Computed values

DFT-r2SCAN gives HoRh₂P₂ (space group P4/nmm, No. 129) a formation energy per atom of -1.19 eV per atom. r²SCAN+rVV10 predicts that Na₄W₁₁Si₁₈ (space group P4/nmm, No. 129) has a formation energy per atom of -0.24 eV per atom. DFT-r2SCAN predicts that LaY10AcN12 (space group P4mm) has a formation energy per atom of -1.83 eV per atom. DFT-r2SCAN predicts that α-thorium has a formation energy per atom of 0.00 eV per atom. DFT-HSE06 gives Tl₂Si₂O₅ (space group Fm-3m, No. 225) a formation energy per atom of -2.22 eV per atom. DFT-HSE06 gives Mg₃B₂N₄ (space group Ccce, No. 68) a formation energy per atom of -0.85 eV per atom. DFT-r2SCAN predicts that Y₁₂ScMg₄₅ (space group R3m, No. 160) has a formation energy per atom of -0.07 eV per atom. r²SCAN+U gives RbBaBiF₆ (space group P-6, No. 174) a formation energy per atom of -3.25 eV per atom. HSEsol gives Pb₂PtHfSn₂O₁₂ (space group P2/c, No. 13) a formation energy per atom of -1.55 eV per atom. DFT-r2SCAN predicts that Sc₃NiSi₃ (space group C2/m, No. 12) has a formation energy per atom of -0.89 eV per atom. r²SCAN+rVV10 gives K2WO(O2)F4 (space group Cmc21) a formation energy per atom of -2.54 eV per atom. DFT-r2SCAN predicts that MnPd₁₅PS₁₅ (space group P1, No. 1) has a formation energy per atom of -0.48 eV per atom. DFT-r2SCAN gives Sr₂BiFeSb₂O₁₂ (space group P312, No. 149) a formation energy per atom of -1.83 eV per atom. r²SCANh gives Ag₁₅BiAl₁₆Te₈S₂₄ (space group P1, No. 1) a formation energy per atom of -0.79 eV per atom. DFT-r2SCAN gives Hf₂NbSi₂ (space group P4/mbm, No. 127) a formation energy per atom of -0.86 eV per atom. r²SCAN+rVV10 gives Pd₄InAl (space group P4/nmm, No. 129) a formation energy per atom of -0.68 eV per atom.